DFT results

Task: estimate the DFT-r2SCAN result for BaZnO2 (barium zinc oxide) [Pnma].
Answer: vibrational contribution to the free energy at 50 K 45 meV per atom, vibrational contribution to the free energy at 100 K 42 meV per atom, vibrational contribution to the free energy at 200 K 26 meV per atom, vibrational contribution to the free energy at 298 K 2 meV per atom, vibrational contribution to the free energy at 600 K -114 meV per atom and vibrational contribution to the free energy at 1000 K -325 meV per atom